As1 Ga8 Sb7 (space group P2, #3), Sb_Ga⁰ (site 2 of 4), 32-atom simulation cell
functional: r2SCAN
mean outward shift of the defect site's first shell of neighbours: 0.277 Å
largest shift of a host atom: 0.278 Å

C4 Hf3 Zr1 (space group P4/mmm, #123)
functional: HSE06
theoretical band gap: 0.0 eV

Ge2 Pt4 Sr1 (space group P4₂/mnm, #136), V_Ge⁰, 28-atom simulation cell
functional: PBEsol
density of states within about 0.4 eV of the Fermi level: 0.401 states/eV per atom

Ba3 La2 O6 Sr1 (space group C2, #5)
functional: PBEsol
volume: 18 Å³/atom

Hf6 N1 Zr2(1 1 1) surface (space group Fm3̄m, #225), slab thickness = 20.6 Å
functional: optB88-vdW
remark: doubtful: it includes the strain energy of another functional's geometry
surface energy: 2.0 J/m2

Ag1 Ba1 Te3 Y1 (space group Cmcm, #63), Sb_Te (3-fold site), substitution level 1/18
functional: HSE06
theoretical widest gap near the Fermi level: 1.163 eV
theoretical gap between filled and empty levels: 0.000 eV

N3 Ti1 V1 Zr1 (space group P3m1, #156), Hf_Zr, substitution level 1/4
functional: PBEsol
remark: doubtful: the cells may differ in a second way, such as a distortion that only some of them made, so their differences needn't come from the stated change
density of states within about 0.4 eV of the Fermi level: 0.499 states/eV per atom

Au1 In2 La3 Mg1 Pt2 (space group Amm2, #38), Ag_In, substitution level 1/8
functional: r2SCAN
lattice constant a: 4.154 Å
lattice constant b: 13.52 Å
lattice constant c: 7.759 Å
mean distance from the doped site to its 12 nearest neighbours: 3.258 Å
change in volume per atom: -0.411 %

Mg2 O4 V1 (space group Fd3̄m, #227), Li_V, substitution level 1/4
functional: PBEsol
substitution energy: 2.1 eV

Ca1 Cu1 Ga2 Pt1(1 0 0) surface (space group I4̄m2, #119), slab thickness = 8.2 Å
functional: LDA
theoretical band gap: 0.0 eV

Cu8 In1 Mg3 (space group Cm, #8), V_Cu⁰ (site 6 of 6), 36-atom simulation cell
functional: PBEsol
mean outward shift of the defect site's first shell of neighbours: -0.035 Å
largest shift of a host atom: 0.067 Å

Al2 B6 Sc1 (space group P6/mmm, #191), V_B⁰, 54-atom simulation cell
functional: PBEsol
density of states within about 0.4 eV of the Fermi level: 0.196 states/eV per atom